Crystal; Symmetry; System; Functional; Remark; Hole effective mass (harmonic mean over directions) [m₀]
ordered NaTa0.5Nb0.5O3; #146; +1.5% biaxial strain in the (0001) plane; DFT (PBE); doubtful; 2.866